Simulation summary

Formula; Symmetry; System; Functional; Remark; Result; lab value
rhombohedral AsGaO3; R3m, #160; -; r²SCAN; -; hole mass (harmonic mean over directions) 1.616 m_e; -
half-Heusler GeIrNb; -; uniaxial ε_[111] = +3%, ε⊥ = 0; HSE06; -; computed band gap 1.3 eV; -
tetragonal AgAu2; I4/mmm, #139; -; vdW-DF3-opt2; doubtful: it includes the strain energy of another functional's geometry; formation energy 0.0 eV per atom; -
ScCuOTe; P4/nmm; -; GGA-PBEsol; without LO-TO splitting; highest zone-center phonon frequency 518 cm⁻¹; -
tetragonal Cu2GeTe4Zn; I-4, #82; -; PET-OMat-S (machine-learned potential); without LO-TO splitting; highest zone-center phonon frequency 203 cm⁻¹; -
monoclinic AlAsGa2P2; Cm, #8; -; r2SCAN+D4; doubtful: it includes the strain energy of another functional's geometry; formation energy -0.6 eV per atom; -
Li3YSc2S3Te3; P31m; -; LDA; -; computed smallest direct gap 1.464 eV; -
V2Pd; P4/nmm; -; r2SCAN-L; -; volume 14 Å³ per atom; -
orthorhombic AuLuOS; Cmme, #67; -; GGA-PBEsol; -; volume 17 Å³ per atom; -
MgSiO3; Ibam; -; G0W0+BSE; -; "binding energy of the lowest direct exciton 1.329 eV; energy of the lowest bright exciton 6.601 eV; refractive index at 589 nm with excitons 1.500"; MgSiO3 (phase not stated): refractive index = 1.65 (at 589 nm)
monoclinic AgHf; P21/m, #11; -; r²SCAN; -; formation energy 0.1 eV per atom; -
NaAgF2; P21/m; -; PET-MAD-S 1.6 (machine-learned potential); -; volume 13 Å³ per atom; -
MgZn4S3Te2; Imm2; +1% uniaxial strain along [100]; PET-OMat-S (machine-learned potential); -; volume 25 Å³ per atom; -
tetragonal CrMnV4; P4/mmm, #123; -; GGA-PBEsol; -; density of states within about 0.2 eV of the Fermi level 0.839 states/eV per atom; -
monoclinic AgPd10Zn; C2/m, #12; -; MACE-MPA-0 (machine-learned potential); -; volume 16 Å³ per atom; -
monoclinic CaMgO6SrTe; Cm, #8; -; GGA-PBEsol; -; bulk modulus 130 GPa; -